Q: What does DFT (r2SCAN) give for Sn3GaIn4Ba2 (space group P-4m2, #115)?
A: The CIE 1976 lightness is 82, the a* coordinate in CIELAB color space is -1, the b* value is -1 and the CIE 1976 a,b chroma is 1.

Q: What does DFT (r2SCAN) give for USrRa2O6 (space group P2_1/c, #14)?
A: The average volume of radium atoms by Bader partitioning is 28.0 Å³, the average volume of strontium atoms by Bader partitioning is 16.1 Å³, the average volume of uranium atoms by Bader partitioning is 13.9 Å³ and the average volume of oxygen atoms by Bader partitioning is 15.7 Å³.

Task: estimate the DFT (r2SCAN) result for Ni2Sr2AsP (space group P-6m2, #187).
Answer: absorption cross section per particle volume (C_abs/V) for a small sphere immersed in water, 400 to 700 nm 32 μm²/μm³ and absorption cross section per particle volume (C_abs/V) for a small sphere immersed in water, 700 to 1350 nm 5.7 μm²/μm³

Q: What does DFT (r2SCAN) give for BiPd6Y12 (space group Im-3, #204)?
A: The real relative permittivity (n² − k²) at 633 nm is 0.80 and the imaginary part of the dielectric function at 633 nm is 16.

Q: What does DFT (r2SCAN) give for PtV2Ge (space group P4/mmm, #123)?
A: The real relative permittivity (n² − k²) at 633 nm is 2.0 and the imaginary part of the dielectric function at 633 nm is 20.

Q: What does DFT (r2SCAN) give for Ta2La2O5Se2 (space group I4/mmm, #139)?
A: The volume dependence of the magnetic moment, ∂ln m/∂ln V is 1.35 and the inverse volume compressibility is 103 GPa.

Task: estimate the r2SCAN shifted to the HSE06 gap result for ScSeO4H (space group P-1, #2).
Answer: photon energy hν at the 1 per micron onset of direct absorption 5.79 eV, calculated offset of the absorption onset above the band gap 0.10 eV, photon energy hν at the 10 per micron onset of direct absorption 5.92 eV, α_direct at λ = 589 nm 0.00 per μm and photovoltaic efficiency limit of a 0.5 μm film from direct optical transitions 0.0 %

Q: What does DFT (r2SCAN) give for CmClF2 (space group Cmcm, #63)?
A: The closest curium–fluorine separation is 2.39 Å and the closest curium–chlorine separation is 2.85 Å.

Task: estimate the hybrid DFT (HSE06) result for Zn2KRbSb2 (space group P-3m1, #164).
Answer: calculated Eg^dir 1.34 eV, calculated band gap with SOC 1.12 eV and calculated SOC-corrected minimum direct gap 1.12 eV

Task: estimate the r2SCAN+rVV10 result for Er2PrCs3Te6 (space group C2/m, #12).
Answer: ⟨q_Bader⟩(Cs) 0.75 e, ⟨q_Bader⟩(Pr) 1.79 e, ⟨q_Bader⟩(Er) 1.81 e and ⟨q_Bader⟩(Te) -1.28 e

Q: What does DFT (r2SCAN) give for ZrTi (space group Pmma)?
A: The abs(CQ) for Ti is 9.85 MHz and the Ti NQR frequency ν_NQR (highest line) is 2.11 MHz.

Q: What does DFT (r2SCAN) give for Ga4Pt2Y3 (space group C2/m, #12)?
A: The ρλ along the worst axis is 49.3 ×10⁻¹⁶ Ω m².